SnRhS (space group P21/c), 300 K; DFT (r2SCAN); median free path ℓ of the phonons that carry heat 130 nm; median v_g of heat-carrying phonons 2.8 km/s; median τ of heat-carrying phonons 39 ps
Pd2La2AsPO2 (space group P4mm), 300 K; DFT (r2SCAN); median free path ℓ of the phonons that carry heat 14 nm; median v_g of heat-carrying phonons 2.2 km/s; median τ of heat-carrying phonons 8.0 ps
Pt8Ti (space group I4/mmm), 300 K; DFT (r2SCAN); median free path ℓ of the phonons that carry heat 15 nm; median v_g of heat-carrying phonons 1.8 km/s; median τ of heat-carrying phonons 6.9 ps
Al6Ca5O14 (space group Cmc21), 600 K; DFT (r2SCAN); median free path ℓ of the phonons that carry heat 11 nm; median v_g of heat-carrying phonons 3.7 km/s; median τ of heat-carrying phonons 2.4 ps